DFT results

Crystal, Case, Functional, Remark, Result
the gas-phase abstraction Al(CH3)2Cl + H → Al(CH2)(CH3)Cl + H2, -, PBE0-D3(BJ)//ωB97X-D3(BJ), -, enthalpy change from reactants to products at 298 K -12.9 kJ/mol
gas-phase dissociative electron attachment e⁻ + GaCl(NMe3) → Ga(NMe3) + Cl⁻, -, CCSD(T)//ωB97X-D3(BJ), not checked against measurements, reaction threshold energy from thermochemistry at 0 K 1.28 eV
decomposition of surface-bound WOF to surface-bound WO and fluorine adatom on W(110), -, rev-vdW-DF2, -, "d(W–F) at the transition state for the bond being cleaved 3.17 Å; magnitude of the imaginary vibrational wavenumber at the saddle point, slab kept rigid 158 cm^-1; transition-state net Bader charge of the adsorbate -1.19 e; ZPVE correction to the forward barrier height -0.02 eV"
the gas-phase dissociation GeF(dmamp) → Ge(dmamp) + F, dmamp: 1-dimethylamino-2-methyl-2-propoxo, ωB97M-V//ωB97X-D3(BJ), not checked against measurements, D_0 5.78 eV
a-HfO2 with an OH site density of 6.7 sites/nm², "reaction O-H* + HfCl4 → O-HfCl3* + HCl at a full inhibitor layer of trimethoxy(propyl)silane (bound by Si(nPr)(OMe)3 + H* → SiC5H13O2* + CH4O; 2.5 per nm²), less one molecule per cell,, 1.19 nm² cell", r2SCAN+rVV10, one patch of a glass that a learned potential made, reacting H–Cl bond distance at the saddle point 1.60 Å; reacting Hf–O bond distance at the saddle point 2.07 Å; reacting O–H bond distance at the saddle point 1.14 Å; reacting Hf–Cl bond distance at the saddle point 3.28 Å
interstitial C near the interface of SiO2 on 4H-SiC(11-20), "6.4 Å into the 4H-SiC from interface 1, bonded to 1 C + 2 Si at charge +2, bonded to 1 C + 3 Si at charge -2", hybrid DFT (HSE06), one site in one model; this method missed its lab check, "A_iso(C-13) at the site of maximum spin density, q = -1 31.6 MHz"
"initially bare CoSi2(111), ending in a Si-Co-Si trilayer, after adsorbing 3.6 H per nm²", 1.10 nm² cell, RPBE//r2SCAN+rVV10, -, electron work function 4.74 eV; work function shift with respect to the unmodified surface -0.31 eV
first intermediate in the aqueous cleavage of the Si-O bond of Si(OH)3-OSi(OH)3 (a cluster model of SiO2) by HF with H3PO4, "3 further explicit waters, etchant at 1 mol/L, its parts already together, associative path; at this point: adduct", ωB97M-V/SMD//B3LYP-D4, -, WBI of the Si–O bond to the leaving group 0.65; q_IAO(central Si) 1.92 e; leaving O atom charge (IAO) -1.02 e; Wiberg bond index (WBI) for the new Si-F bond 0.47